RPBE ΔSCF on r2SCAN+rVV10 geometries run on pristine (010) facet of Pnma NiSi (smallest lattice constant b), surface Ni atom (bonded to 4 Si, and to O of the adsorbate; 0.2 Å above the adsorbate-free surface's top heavy atom) beside intact adsorbed Ti(OiPr)4, 0.44 nm⁻² coverage (remark: its lab check passed, but had no case like this; the thin slab distorts; the surface is metastable, as it has a lower form; partly dissociated, with a bond stretched by over 18%; its calibration, in a metal, may not carry over) finished: Ni 2p3/2 core-level binding energy relative to EF (calibrated against one experimental peak) = 852.95 eV
r2SCAN ΔSCF on r2SCAN+rVV10 geometries run on bare Ni(111), surface Ni atom (bonded to H and 9 Ni, and to N of the adsorbate; 0.2 Å above the adsorbate-free surface's top heavy atom) beside the adsorbed product of the step N2H4 → NHNH2* + H* (N2H4 dissociates at a bond to H), coverage 1.20 per nm² (remark: its calibration, in a metal, may not carry over; the product may have lower forms; about the mean of a spin-split line) finished: Ni 2p3/2 core-level binding energy relative to EF (calibrated against one experimental peak) = 852.31 eV